First-principles data

formula, symmetry, system, theory, remark, result
decomposition of surface-bound IrH(PF3)4 to surface-bound Ir(PF3)4 and H on Ir(111) with 3.7 coadsorbed N atoms per nm², -, A = 1.61 nm², harmonic transition-state theory on r2SCAN+rVV10//rev-vdW-DF2, "the same calculation in rev-vdW-DF2 missed its lab check on clean surfaces' barriers; the barrier may be too low, as DFT didn't follow the whole path; any barrier to entering the layer is left out", "log10 of the reactive sticking probability at 300 °C, assuming no blocking by the layer -0.2"
ScAl7N8, Cm, "K on Sc's site, an ordered alloy", HSE06, the host's gap may be too narrow, trap level Et − Ev (2−/−) 2.43 eV; trap depth Ec − Et (2−/−) 2.91 eV